Compound  Space group  System  Theory  Remark  Result
SrLaRh2N2  P-4m2, #115  O-on-N substitution, 1 out of 8  r2SCAN meta-GGA  -  substitution energy -2.17 eV
(010)-oriented SrPdNiGa5 surface  Imm2, #44  slab thickness = 7.1 Å  HSE06 hybrid DFT  doubtful: it includes the strain energy of another functional's geometry  surface energy 1.13 J/m²
(0001)-oriented Y2Pt6P surface  R-3m, #166  slab thickness = 22.7 Å  r²SCAN+SOC  -  density of states within about 0.2 eV of the Fermi level 0.295 states/eV per atom
(010)-oriented Ru4Ni surface  Immm, #71  slab thickness = 3.7 Å  HSE06 hybrid DFT  -  work function 4.78 eV
Al2Si2O7  P2_1/c, #14  -  r2SCAN meta-GGA  -  volume 10.4 Å³ per atom
MgNi2O5  C2221  neutral Mg interstitial, 32-atom cell  r2SCAN meta-GGA  doubtful: the moment doesn't fit the electron count, so bands are partly filled on this k-mesh  net spin moment of the cell 0.667 μB; largest spin moment on one atom 1.103 μB
LaRh6Se8  R-3, #148  N-on-Se substitution (3-fold site), 1 out of 16  r2SCAN meta-GGA  -  density of states within about 0.4 eV of the Fermi level 0.433 states/eV per atom
(001)-oriented Mg4VO5 surface  I4/m, #87  slab thickness = 4.2 Å  r2SCAN meta-GGA  not the ground state  surface energy 1.13 J/m²
(100)-oriented BeZn2Te3 surface  Imm2, #44  slab thickness = 10.4 Å  DFT-LDA  -  computed band gap 1.81 eV
Sc3GaO  P6_3/mmc, #194  neutral vacancy on the Ga sublattice, 30-atom supercell, referenced to the pure elements  r2SCAN meta-GGA  -  defect formation energy 4.28 eV
(010)-oriented Cu2CdGeSSe3 surface  Cm, #8  slab thickness = 12.0 Å  HSEsol  -  electron affinity 4.46 eV
ordered PbS0.625Se0.375  P-1, #2  Bi-on-Se substitution (site 1 of 2), 1 out of 6  DFT-LDA  doubtful  net spin moment of the cell 0.165 μB; largest spin moment on one atom 0.029 μB
Y2PSe  Cmcm, #63  -  DFT (PBEsol)  -  density of states within about 0.4 eV of the Fermi level 0.366 states/eV per atom
HfNbRh6  P-6m2, #187  Ru-on-Rh substitution (site 2 of 2), 1 out of 18  r²SCAN+SOC  -  density of states within about 0.4 eV of the Fermi level 0.797 states/eV per atom
Mg5La4Y  P4/mmm, #123  -  HSE06 hybrid DFT  -  density of states within about 0.2 eV of the Fermi level 0.928 states/eV per atom
(110)-oriented Sc3CuO surface  Cmcm, #63  slab thickness = 9.4 Å  HSE06 hybrid DFT  -  work function 3.16 eV
PdSn5  Fmmm, #69  Bi-on-Sn substitution (site 1 of 3), 1 out of 20  r2SCAN meta-GGA  -  substitution energy -0.06 eV
(100)-oriented Rb2PdH4 surface  P4_2/mnm, #136  slab thickness = 14.5 Å  HSE06 hybrid DFT  -  computed band gap 4.06 eV
CsSc3Cu2Te6  C2/m, #12  neutral Cu on the Sc site (6-fold site), 36 atoms/cell  DFT (PBEsol)  -  computed gap between filled and empty levels 0.000 eV
RbAuC2  P4/mmm  (110) surface, 9.5 Å film  HSE12+SOC  doubtful: it includes the strain energy of another functional's geometry  surface energy 0.13 J/m²
Y5SiTe5  C2/m, #12  -  HSE06 hybrid DFT  doubtful: it includes the strain energy of another functional's geometry  energy of formation -1.56 eV per atom
L12 Ni3Ge  -  Mo-on-Ge substitution, 11.1% Mo-doped  mBEEF  -  density of states within about 0.4 eV of the Fermi level 0.630 states/eV per atom
Nb2TiSnS4Se4  C2/m  -  rVV10  -  density of states within about 0.4 eV of the Fermi level 0.433 states/eV per atom; energy of mixing from NbSnS2Se2 and NbTiS2Se2 in the P-3m1 structure 20.94 meV/atom
BaZn2Si2  I4/mmm  (100) surface, 4.4 Å film  DFT (PBEsol)  -  work function 3.14 eV
B4 MgSe  -  Cl-on-Se substitution, 1 out of 18  r2SCAN meta-GGA  -  substitution energy 1.75 eV
MgCdZn3Te5  Imm2  (100) surface, 8.8 Å film  HSEsol  -  computed band gap 2.53 eV
(100)-oriented ZrWGe surface  Pnma, #62  slab thickness = 14.0 Å  HSE06 hybrid DFT  -  density of states within about 0.2 eV of the Fermi level 0.422 states/eV per atom
kesterite Cu2ZnGeS4  I-4  Te substituting for Cu (site 2 of 2), 1 in 8  HLE16  -  net spin moment of the cell 1 μB; largest spin moment on one atom 0.328 μB
MgAl2TiO6  R3  -  HSE06 hybrid DFT  -  lattice constant a 4.909 Å; lattice constant c 13.25 Å
Sr3Ga3Ge2NbO14  P321, #150  Co-on-Ga substitution, 1 out of 6  DFT (PBEsol)  doubtful: two programs disagree under PBEsol  net spin moment of the cell 4 μB; largest spin moment on one atom 2.760 μB
ordered BaAs2.5P0.5  Cm, #8  -  DFT (PBEsol)  -  transverse speed of sound in a polycrystal 2.032 km/s; elastic Debye temperature 225.9 K
(110)-oriented Rh2CoSe6 surface  C2/m, #12  slab thickness = 7.2 Å  MACE-MPA-0 (machine-learned potential)  -  surface energy 0.82 J/m²